Simulation summary

r2SCAN+D3(BJ) run on WReS2Se2 (Cm), sheet, 1 layer finished: fraction of incident light absorbed by the unsupported film at 589 nm = 4.606 %, fraction of incident light absorbed by the unsupported film at 193 nm = 15.01 %
DFT (PBEsol) run on Au₂ZnSiSe₄ (Pmn2₁) finished: mean atomic volume = 23.2 Å3/atom
PBEsol+DMFT run on Mg3Nb6O11 (P-3m1) finished: maximum dynamically screened moment of a d shell in the paramagnetic state = 0.041 μB, maximum instantaneous local moment of a d shell = 1.511 μB
DFT (PBEsol) run on Ag2FeCuAs2O8 (P-4) finished: mean atomic volume = 13.7 Å3/atom
vdW-DF-cx run on Sr₂Cu₂ZnO₂S₂ (1 0 0) surface (I4/mmm), d_slab = 7.9 Å finished: calculated lowest direct bandgap = 1.050 eV
DFT (r2SCAN) run on Mg₄La₂PtCu (0 1 0) surface (Amm2), d_slab = 10.8 Å finished: DOS near E_F (about ±0.2 eV) = 0.644 states/eV per atom
DFT (PBEsol) run on ordered Ga₀.₄Al₀.₆ (R-3m), neutral V_Al (next to 6 Al and 6 Ga), 65-atom host supercell, Al-rich regime finished: formation enthalpy = 0.30 eV
DFT (LDA) run on B-niobium pentoxide (C2/c), Lu_Nb, substituted fraction x = 1/8 (remark: doubtful: it includes the strain energy of another functional's geometry) finished: energy of substitution = 3.42 eV
DFT (r2SCAN) run on digallium pentatelluride (Ga₂Te₅) (I4/m), Al_Ga, substituted fraction x = 1/16 finished: energy of substitution = -0.35 eV
DFT (PBEsol) run on lutetium orthovanadate (LuVO₄) (P2/c), (0 0 1)-oriented surface, d_slab = 7.6 Å finished: surface energy σ = 0.59 J m-2
rVV10 run on ordered HfBr₂.₅I₀.₅ (Amm2) finished: calculated band gap = 0.00 eV
DFT (PBEsol) run on W₂Ru₃Ni (P1) finished: mean atomic volume = 13.8 Å3/atom
DFT (r2SCAN) run on InAl₂AsSb₂ (P1), neutral V_Sb (next to 1 Al and 3 In), vs. pure elements, 48 atoms/cell (remark: doubtful) finished: formation enthalpy = 2.04 eV
DFT (PBEsol) run on Ti₃Ta₂C₄ (0 0 1) surface (C2/m), d_slab = 13.0 Å finished: DOS near E_F (about ±0.2 eV) = 0.514 states/eV per atom
TPSSh run on ordered AlP₀.₁₂₅As₀.₆₂₅Sb₀.₂₅ (Cm), neutral V_As (site 4 of 5), calculated in a cell of 32 atoms (remark: doubtful) finished: net spin magnetisation per cell = 0.500 μB, largest single-site spin moment (m_max) = 0.055 μB
hybrid DFT (HSE06) run on K2LiCrF6 (Fm-3m) finished: calculated widest DOS gap near the Fermi level E_F = 5.803 eV, calculated highest occupied to lowest unoccupied eigenvalue gap = 5.803 eV, largest single-site spin moment (m_max) = 2.853 μB
DFT (r2SCAN) run on HfZr2Ag (P4/mmm) finished: DOS near E_F (about ±0.2 eV) = 0.727 states/eV per atom
DFT (PBEsol) run on Mo₂PtPd₆ (0 0 1) surface (C2/m), d_slab = 11.6 Å finished: DOS near E_F (about ±0.2 eV) = 1.193 states/eV per atom
r2SCAN+D3(BJ)+SOC run on ZrCuSiAs-type LaZnAsO, Cd_Zn, substituted fraction x = 1/8 finished: energy of substitution = 0.40 eV
WC run on LuAu₃ (1 0 0) surface (Pmmn), d_slab = 9.8 Å finished: WF = 4.12 eV
DFT (r2SCAN) run on ordered SrGa₀.₅Al₃.₅ (P-4m2), Sn_Ga, substituted fraction x = 1/4 finished: DOS near E_F (about ±0.4 eV) = 0.240 states/eV per atom
hybrid DFT (HSE06) run on rock-salt yttrium nitride, Pb_Y, substituted fraction x = 1/16 (remark: doubtful: it includes the strain energy of another functional's geometry) finished: energy of substitution = 6.43 eV
PET-MAD-S 1.6 (machine-learned potential) run on ScSbSe2Te, As substituting for Te (next to 3 Sb) in a sheet, 1 in 6 finished: energy of substitution = 0.24 eV
DFT (PBEsol) run on V₄Cr₃Ru (Pmmm) finished: DOS near E_F (about ±0.4 eV) = 0.674 states/eV per atom